DFT results

Ca$_4$Ni$_4$CrO$_{28}$P$_7$ [P1, triclinic] by r²SCAN+U => average volume per atom 11 Å³/atom
orthorhombic Cu$_2$GeSe$_3$ by PET-MAD corrected by r²SCAN, by classical dynamics (remark: an upper limit) => base-10 logarithm of the tracer self-diffusion coefficient of copper at 600 K with no defects introduced (value or upper bound) -8.57 log₁₀ of cm²/s
Mg$_2$Ca$_3$As$_3$ [P6$_3$/mcm, hexagonal], (11$\bar{2}$0) facet by r²SCAN+rVV10 => surface energy σ 0.7 J m-2
GaRa$_3$N$_3$ [P4/mmm, tetragonal], (110) facet by r2SCAN => surface energy σ 0.3 J m-2
AlGaNi [F$\bar{4}$3m, cubic] by r2SCAN => average volume per atom 15 Å³/atom
Ni8MnO9 [P-31m] by r²SCAN+U => K$_0$ 206 GPa
Ba3CaAs2F2 [P21], (10-1) surface by r²SCAN+rVV10 (remark: about 0.3 eV more on a face of like energy) => ionization potential (semilocal DFT) 2.87 eV, electron affinity E$_{ea}$ calculated with a semilocal XC functional 1.10 eV
HfZnBa$_2$O$_5$ [Imma, orthorhombic] by r2SCAN => K$_0$ 122 GPa
Hf$_2$ScNaS$_6$ [C2/m, monoclinic] by HSE06 => calculated E$_g$^dir 2.88 eV, calculated E$_g$ (with SOC) 2.27 eV
W$_2$Si [P4/mmm, tetragonal] by r2SCAN => average volume per atom 15 Å³/atom
GdSb8(BF3)2(BF4)5F38 [Cm] by r²SCAN+rVV10 => formation energy per atom -2.7 eV/atom
InAlS2 [I4/mcm] by HSE06 => magnetic moment 0.0 μB/atom
Sc8Hf7WN16 [R-3m] by r2SCAN => K$_0$ 248 GPa
La4Rh3Pt9 [Pm-3m] by r2SCAN => mass density 14.74 g cm⁻³, E$_{hull}$ (compound itself excluded from the hull) 194 meV/atom, E$_{coh}$ per atom 5.94 eV/atom, density of states at the Fermi energy 0.80 per eV per atom
Be$_4$GeAs$_4$ [P$\bar{4}$3m, cubic] by r2SCAN => mass density 4.38 g cm⁻³, E$_{hull}$ (compound itself excluded from the hull) 154 meV/atom, E$_{coh}$ per atom 3.45 eV/atom, density of states at the Fermi energy 0.12 per eV per atom
BeB$_{31}$ON$_{31}$ [R3m, rhombohedral] by HSE06 => calculated bandgap 5.5 eV
TlO$_2$H [Pnma, orthorhombic] by r²SCAN+rVV10 => mass density 8.50 g cm⁻³, E$_{hull}$ (compound itself excluded from the hull) 11 meV/atom, E$_{coh}$ per atom 3.53 eV/atom
AlCoSr [P4/nmm, tetragonal] by r2SCAN => G-modulus 26 GPa, elastic modulus (E) 63 GPa
Cu$_4$O$_5$ [P$\bar{4}$m2, tetragonal], (101) facet by PBEsol => surface energy σ 0.7 J m-2
Ta$_2$HfZnO$_8$ [C2/c, monoclinic], (010) facet, against: SiC by band alignment (HSE06, as a correction to r²SCAN) => HSE06 conduction band offset relative to cubic SiC 1.63 eV, HSE06 hole injection barrier from cubic SiC 1.84 eV, HSE06 limiting barrier height for carriers from cubic SiC at the most stable facet 1.63 eV
Mo$_3$O$_{14}$N$_2$ [Imm2, orthorhombic] by G0W0@r²SCAN => one-shot GW band gap 3.25 eV
Sr3GeS4 [Pmn21] by HSE06 => calculated bandgap 2.0 eV
Al$_3$Ga$_8$Ca$_{12}$Si$_{12}$AsN$_{36}$ [P1, triclinic], (1$\bar{1}$0) facet by r2SCAN => surface energy σ 1.7 J m-2
Sc$_3$SbTe$_3$ [Pm$\bar{3}$m, cubic] by r²SCAN+rVV10 => magnetic moment 0.0 μB/atom